First-principles data

With r²SCAN, we obtain for Fe$_2$Co$_3$ (I4/mmm) a local magnetic moment on Fe of 3.03 μB.
Calculations on Cs$_2$PdBrCl$_3$ (Amm2) with r2SCAN+rVV10 shifted to the HSE06 gap yield a RI at 589 nm (along a) of 1.62, an index of refraction along b at a wavelength of 589 nm of 1.79 and a n (E ∥ c, λ = 589 nm) of 1.84.
With r2SCAN+rVV10, we obtain for C$_4$H$_{14}$Cl$_4$HgN$_2$ (P2$_1$/c) a bulk modulus K of 22 GPa.
Calculations on Mg3Zn2Ga3 (Cmcm) with r²SCAN yield a real part of the relative permittivity at 633 nm of -13 and an imaginary part of the dielectric function at 633 nm of 30.